r2SCAN+rVV10 gives the (010) surface of K2CuNbSe4 (Fddd) (16.7 Å film) a surface energy γ of 0.3 J/m2.
r2SCAN predicts that the (001) surface of tetragonal Ca4Mg (No. 87) (film thickness 10.0 Å) has a surface energy γ of 0.6 J/m2.
SG4 gives the (010) surface of orthorhombic Rb2Au2SeTe (No. 38) (film thickness 10.5 Å) (remark: doubtful: it includes the strain energy of another functional's geometry) a surface energy γ of 0.1 J/m2.
optB88-vdW gives the (10-10) surface of Ca3PdIn3Ge2 (P-62m) (12.6 Å film) (remark: doubtful: it includes the strain energy of another functional's geometry) a surface energy γ of 0.9 J/m2.
PET-OMat-S (machine-learned potential) gives the (101) surface of tetragonal NiSi (No. 123) (film thickness 10.1 Å) a surface energy γ of 0.7 J/m2.
r2SCAN predicts that the (100) surface of monoclinic NbMo2Al8 (No. 12) (film thickness 4.5 Å) has a surface energy γ of 2.2 J/m2.
PET-OMAD-S+D3(BJ) (machine-learned potential) gives the (010) surface of orthorhombic CdHg4SeTe4 (No. 44) (film thickness 6.8 Å) a surface energy γ of 0.4 J/m2.
mBEEF gives the (100) surface of tetragonal In4GaAs4Sb (No. 119) (film thickness 8.6 Å) (remark: doubtful: it includes the strain energy of another functional's geometry) a surface energy γ of 0.5 J/m2.
PBEsol gives the (101) surface of tetragonal Mn3B2 (No. 127) (film thickness 3.8 Å) (remark: doubtful) a surface energy γ of 3.6 J/m2.
r2SCAN gives the (100) surface of Ag2GeSSe2 (Cmc21) (6.1 Å film) a surface energy γ of 0.2 J/m2.
MACE-MPA-0 (machine-learned potential) gives the (001) surface of orthorhombic CaAuIn2 (No. 63) (film thickness 11.3 Å) a surface energy γ of 0.7 J/m2.
r2SCAN predicts that the (100) surface of orthorhombic NbW4Mo2 (No. 42) (film thickness 7.9 Å) has a surface energy γ of 3.8 J/m2.
r2SCAN predicts that the (110) surface of Cu2HgGeSe2Te2 (Fmm2) (14.9 Å film) has a surface energy γ of 0.4 J/m2.
PBEsol gives the (11-20) surface of hexagonal YCuSi (No. 194) (film thickness 10.2 Å) a surface energy γ of 1.8 J/m2.
SevenNet-0 (machine-learned potential) gives the (010) surface of monoclinic Rb2CaSn2Se4 (No. 12) (film thickness 8.3 Å) a surface energy γ of 0.2 J/m2.
HSE06 gives the (110) surface of tetragonal Pd4NiIn5 (No. 123) (film thickness 6.8 Å) (remark: doubtful: it includes the strain energy of another functional's geometry) a surface energy γ of 0.9 J/m2.